Computed values

We ran GGA-PBEsol on AuZn$_5$ (space group P$\bar{6}$2m) (remark: doubtful: two programs disagree under PBEsol) and found that its n(193 nm) is 0.518.

We ran SCAN+rVV10 on Pt$_6$SnTa (space group P4/mmm) and found that its mean density of states in a window of roughly ±0.2 eV centred on E$_F$ is 0.478 states/eV per atom.

We ran PET-MAD-S 1.6 (machine-learned potential) on As$_6$Cu$_6$Hf$_2$Ti (space group P$\bar{3}$1m) and found that its frequency of the lowest Γ-point optical mode (negative values denote imaginary frequencies) is 75.87 cm⁻¹.

We ran MACE-MPA-0+D3(BJ) (machine-learned potential) on As$_4$Sn$_3$ (space group P$\bar{4}$3m) (at 1 GPa) and found that its frequency of the lowest Γ-point optical mode (negative values denote imaginary frequencies) is 49.49 cm⁻¹.